formula  space group  system  theory  remark  result
TiRuAl  Amm2  +3% uniaxial strain along [001], other dimensions held  DFT (r2SCAN)  -  density of states within about 0.4 eV of the Fermi level 0.918 states/eV per atom; energy relative to the unstrained cell 9.968 meV/atom; uniaxial stress, positive in tension 7.202 GPa
Ta3W2Mo  Cmmm  under biaxial strain of +1% in the (100) plane, other dimensions fixed  DFT (r2SCAN)  -  density of states within about 0.4 eV of the Fermi level 0.781 states/eV per atom; mean in-plane stress, positive in tension 5.099 GPa
Y2Mo2O7 pyrochlore  -  at 5 GPa  TM  -  density of states within about 0.4 eV of the Fermi level 0.250 states/eV per atom; spin polarisation near the Fermi level 96.09 %; largest spin moment on one atom 1.704 μB
Ga4Al2N3AsP2  R3  +2.4% isotropic strain within the (0001) plane  BLYP  -  density of states within about 0.4 eV of the Fermi level 0.077 states/eV per atom
Ba3ScTi2O9  P-3m1  -  DFT (r2SCAN)  -  density of states within about 0.4 eV of the Fermi level 0.556 states/eV per atom
KRhAu3C6N6  P312  -  DFT (r2SCAN)  -  density of states within about 0.4 eV of the Fermi level 0.175 states/eV per atom; spin polarisation near the Fermi level 93.09 %; largest spin moment on one atom 0.719 μB
Mn2RuGa  P4/mmm  at 4 GPa  DFT (r2SCAN)  -  density of states within about 0.4 eV of the Fermi level 0.466 states/eV per atom; largest spin moment on one atom 3.543 μB
In5AuAlN7  R3m  on the lattice of In5GaAlN7  DFT (PBEsol)  -  density of states within about 0.4 eV of the Fermi level 0.190 states/eV per atom
TiFeIrZn  F-43m  spin arrangement: tetrahedral  DFT (LDA)  -  density of states within about 0.4 eV of the Fermi level 1.142 states/eV per atom; largest spin moment on one atom 0.000 μB; energy relative to the parallel start 27.02 meV per Fe atom
In6PSb5  Pmmm  -  hybrid DFT (HSE06)  -  density of states within about 0.4 eV of the Fermi level 0.447 states/eV per atom
Ru5NiAl6  Cmmm  -  DFT (PBEsol)  -  density of states within about 0.4 eV of the Fermi level 0.612 states/eV per atom
RuCo2IrRh2Al6  Pmm2  Pmm2 order with 50% unlike pairs  DFT (r2SCAN)  -  density of states within about 0.4 eV of the Fermi level 0.223 states/eV per atom; energy relative to the Pmm2 order with 33% unlike pairs -1.930 meV/atom
BaSrRu2O6  P63/mmc  at 2 GPa  DFT (PBEsol)  -  density of states within about 0.4 eV of the Fermi level 0.590 states/eV per atom
Y6Ag4AlGa  C2/m  under biaxial strain of +2.4% in the (010) plane, other dimensions fixed  DFT (LDA)  -  density of states within about 0.4 eV of the Fermi level 0.910 states/eV per atom
Y3Sc2SiTe5  C2/m  -  BLYP  -  density of states within about 0.4 eV of the Fermi level 0.336 states/eV per atom
Cr3CP  Cmcm  spins alternating (100) planes  DFT (r2SCAN)  -  density of states within about 0.4 eV of the Fermi level 0.722 states/eV per atom; largest spin moment on one atom 2.496 μB; energy relative to the ferromagnetic start -14.17 meV per Cr atom
LuSe5  Cmcm  -3% isotropic strain within the (010) plane  TM  -  density of states within about 0.4 eV of the Fermi level 0.379 states/eV per atom
Ta3V2Al6  Cmmm  -  DFT (r2SCAN)  -  density of states within about 0.4 eV of the Fermi level 0.584 states/eV per atom
MgAs4Se8  C2/m  -  HLE17  doubtful: the cells may differ in a second way, such as a distortion that only some of them made, so their differences needn't come from the stated change  density of states within about 0.4 eV of the Fermi level 0.347 states/eV per atom
ZrWMo2S8  P-6m2  -  rev-vdW-DF2  -  density of states within about 0.4 eV of the Fermi level 0.145 states/eV per atom
Zr8C4N  P-4m2  -  DFT (PBEsol)  -  density of states within about 0.4 eV of the Fermi level 0.503 states/eV per atom
SbGa2Al4P7  Imm2  -  DFT (r2SCAN)  -  density of states within about 0.4 eV of the Fermi level 0.181 states/eV per atom
AgSb2F12  P-1  under biaxial strain of +1.6% in the (001) plane, other dimensions fixed  HSE06+D3(BJ)  doubtful: the average over energy may be far from the value at the Fermi level itself, and can even change the other way  density of states within about 0.4 eV of the Fermi level 0.169 states/eV per atom
BaSrCa2Zn4Ge4  C2/m  keeping the BaSrCa2Zn4Sn4 lattice  DFT (PBEsol)  doubtful  density of states within about 0.4 eV of the Fermi level 0.254 states/eV per atom
Mn2IrRh2PtAl2  I-4  -  DFT (LDA)  -  density of states within about 0.4 eV of the Fermi level 0.450 states/eV per atom; spin polarisation near the Fermi level 38.33 %; largest spin moment on one atom 3.467 μB
Ti3GaN2  P6_3/mmc  at 10 GPa  r²SCAN+SOC  -  density of states within about 0.4 eV of the Fermi level 0.447 states/eV per atom
Nb2CrFe3  P63/mmc  +1.2% uniaxial strain along [0001]  DFT (r2SCAN)  doubtful  density of states within about 0.4 eV of the Fermi level 0.967 states/eV per atom; spin polarisation near the Fermi level -0.43 %; largest spin moment on one atom 2.476 μB; energy relative to the unstrained cell 1.506 meV/atom; uniaxial stress, positive in tension 2.884 GPa
AgInS2  Pmn21  -  AM05  -  density of states within about 0.4 eV of the Fermi level 0.073 states/eV per atom
YLu5Ru4Ni2  I4/mmm  at 1.5 GPa  r²SCAN+SOC  -  density of states within about 0.4 eV of the Fermi level 0.496 states/eV per atom
HfZr2Zn3  I4/mmm  -  optPBE-vdW  doubtful: the average over energy may be far from the value at the Fermi level itself, and can even change the other way  density of states within about 0.4 eV of the Fermi level 0.502 states/eV per atom
Pt10InPb  Pmmm  -  hybrid DFT (HSE06)  -  density of states within about 0.4 eV of the Fermi level 0.585 states/eV per atom
C12H16Cl2AuN4O2  P-1  at 2 GPa  BEEF-vdW  doubtful: the average over energy may be far from the value at the Fermi level itself, and can even change the other way  density of states within about 0.4 eV of the Fermi level 0.073 states/eV per atom